* monoclinic HfO2 (space group P21/c), Tc on Hf's site, net spin 0 μB at charge -3 and 1 μB at charge -4, in a metastable form at charge -3: HISS (remark: one charge is never the lowest (negative U); a lower electronic state was found; such barriers missed their lab check, and real ones can be far lower) classical barrier for electron capture at charge state -3 (configuration-coordinate diagram) 0.18 eV, Marcus electron-capture barrier, q = -3 0.19 eV
* alpha-quartz SiO2 (space group P3221), Na at an interstitial site, N↑ − N↓ equivalent to 1 μB at q = 0 and 0 μB at q = -1, higher-lying local minimum at q = -1: r²SCAN (remark: one charge is never the lowest (negative U); one vibration describes it poorly; such barriers missed their lab check, and real ones can be far lower) classical barrier for electron capture at charge state 0 (configuration-coordinate diagram) 0.32 eV, classical hole-capture energy barrier from the crossing of the configuration-coordinate curves, initial charge -1 2.16 eV
* monoclinic ZrO2 (space group P21/c), S-on-O substitution, O site, CN = 3 (Zr), d_avg = 2.09 Å, M = 0 μB (q = +6), 1 μB (q = +5), metastable at q = +6: r²SCAN (remark: it has rearranged away from the named sites; one charge is never the lowest (negative U); an unsure charge correction; one vibration describes it poorly; the host also self-traps holes; such barriers missed their lab check, and real ones can be far lower) classical hole-capture energy barrier from the crossing of the configuration-coordinate curves, initial charge +5 1.02 eV
* β-Si3N4 (space group P63/m), Ta-on-Si substitution, net spin moment: 1 μB for charge -2, 0 μB for charge -3: DD-r2SCAN (remark: one vibration describes it poorly; such barriers missed their lab check, and real ones can be far lower) classical barrier for electron capture at charge state -2 (configuration-coordinate diagram) 0.34 eV, Marcus electron-capture barrier, q = -2 0.08 eV
* β-Ga2O3 (space group C2/m), O-site vacancy, O site, CN = 3 (Ga), d_avg = 1.91 Å, M = 0 μB (q = +2), 1 μB (q = +1), metastable at q = +2: HSE (remark: one charge is never the lowest (negative U); one vibration describes it poorly; the host also self-traps holes; such barriers missed their lab check, and real ones can be far lower) classical hole-capture energy barrier from the crossing of the configuration-coordinate curves, initial charge +1 0.47 eV
* α-GaN, N-site vacancy next to a Li-on-Ga substitution, N↑ − N↓ equivalent to 1 μB at q = 0 and 0 μB at q = -1, higher-lying local minimum at q = -1: HSE (remark: one charge is never the lowest (negative U); from an extrapolated curve; such barriers missed their lab check, and real ones can be far lower) classical hole-capture energy barrier from the crossing of the configuration-coordinate curves, initial charge -1 0.05 eV
* 2H-AlN, Al-site vacancy, net spin moment: 2 μB for charge -1, 1 μB for charge -2: DD-r2SCAN (remark: from an extrapolated curve; such barriers missed their lab check, and real ones can be far lower) classical hole-capture energy barrier from the crossing of the configuration-coordinate curves, initial charge -2 1.91 eV
* hexagonal La2O3 (space group P-3m1), Mn-on-La substitution, net spin moment: 4 μB for charge 0, 5 μB for charge -1: HSE (remark: a lower electronic state was found; the carrier changes its orbital on the way; one vibration describes it poorly; from an extrapolated curve; such barriers missed their lab check, and real ones can be far lower) classical barrier for electron capture at charge state 0 (configuration-coordinate diagram) 0.06 eV